crystal; system; method; remark; result
a-HfO₂ with a surface OH coverage of 6.7 per nm²; reaction O-H* + CoCp(CO)2 → O-Co(CO)2* + CpH (CoCp(CO)2 = dicarbonyl(cyclopentadienyl)cobalt), slab cell with a surface area of 1.19 nm²; rev-vdW-DF2//r²SCAN+rVV10; "not checked against measurements; one patch of a glass that a learned potential made; other bonds change too"; "ΔE_rxn (separated reactants → adsorbed products) 0.47 eV; reaction energy from the separated reactants to the separated products 0.69 eV; energy of desorption of the volatile product 0.22 eV"
amorphous SiO₂ after drying, with exposed, strained Si and a free OH coverage of 1.4 per nm²; "reaction Mo(PhEt)2 → Mo(PhEt)* + PhEt (with further changes of bonds; Mo(PhEt)2 = bis(ethylbenzene)molybdenum), slab cell with a surface area of 1.45 nm²"; HSE06-D3(BJ)//r²SCAN+rVV10; "not checked against measurements; one patch of a glass that a learned potential made; the slab has a lower form"; overall energy change from isolated reactants to isolated products (with annealing of the surface) -0.24 eV
clean TiN(100); "reaction RuO4 → RuO3* + O* at a full inhibitor layer of (dimethylamino)dimethyl(octyl)silane (bound by SiMe2(nOct)(NMe2) → SiC12H28N* + ½ H2; 1.1 per nm²), slab cell with a surface area of 1.78 nm²"; rev-vdW-DF2//r²SCAN+rVV10; "not checked against measurements; other bonds change too"; ΔE_rxn (separated reactants → adsorbed products) -7.42 eV
bare W(110) surface; "reaction [C2H5O]* + MoO2Cl2 → Cl* + [C2H5O]MoO2Cl* at a full inhibitor layer of ethanol (bound by EtOH → C2H5O* + ½ H2; 6.7 per nm²), less one molecule per cell,, slab cell with a surface area of 1.48 nm²"; r²SCAN+rVV10; "not checked against measurements; other bonds change too; the reference layer relaxed to a lower form"; "ΔE_rxn (separated reactants → adsorbed products) -4.67 eV; reaction energy from the separated reactants to the separated products -0.54 eV"
bare Ru(0001) surface; "reaction Ru(tmm)(CO)3 → Ru(tmm)(CO)2* + CO* (Ru(tmm)(CO)3 = tricarbonyl(trimethylenemethane)ruthenium) at a full inhibitor layer of 1-hexene (bound by BuCHCH2 → C6H11* + ½ H2; 4.4 per nm²), less one molecule per cell,, slab cell with a surface area of 1.57 nm²"; optB88-vdW//r²SCAN+rVV10; "not checked against measurements; other bonds change too; the inhibitors move aside, over an unknown barrier"; ΔE_rxn (separated reactants → adsorbed products) -1.57 eV
bare Cu(111) surface; "reaction [C5H4N]* + Ru(PhEt)(Et-chd) → [C5H4N]Ru(PhEt)* + Et-chd (Ru(PhEt)(Et-chd) = (1-ethyl-1,4-cyclohexadiene)(ethylbenzene)ruthenium) at a full inhibitor layer of pyridine (bound by pyridine → C5H4N* + ½ H2; 4.7 per nm²), less one molecule per cell,, slab cell with a surface area of 1.48 nm²"; r²SCAN+rVV10; not checked against measurements; reaction energy from the separated reactants to the separated products 0.16 eV